Compound & Symmetry & Case & Theory & Remark & Result \\
\hline
cubic CuIn$_{2}$O$_{4}$ & Fd$\bar{3}$m & point defect $\mathrm{O_{i}}^{0}$, supercell size: 28 atoms & PBE & - & net spin moment of the cell 1.999 μB; largest spin moment on one atom 0.557 μB \\
Zn3In2S6 & P3m1 & Al substituting for Zn (site 3 of 3), 1 in 9 & r²SCAN+D3(BJ) & doubtful: the moment doesn't fit the electron count, so bands are partly filled on this k-mesh & net spin moment of the cell 0.501 μB; largest spin moment on one atom 0.040 μB \\
monoclinic ordered Sc$_{0.6}$In$_{0.4}$N & C2/m & point defect $\mathrm{Pb_{Sc}}$ (site 1 of 2), site fraction 1/9 & SCAN & doubtful & net spin moment of the cell 0.926 μB \\
trigonal In$_{3}$PAs$_{2}$ & P3m1 & point defect $\mathrm{Vac_{P}}^{0}$, supercell size: 24 atoms & PBE & doubtful: the moment doesn't fit the electron count, so bands are partly filled on this k-mesh & net spin moment of the cell 0.775 μB; largest spin moment on one atom 0.057 μB \\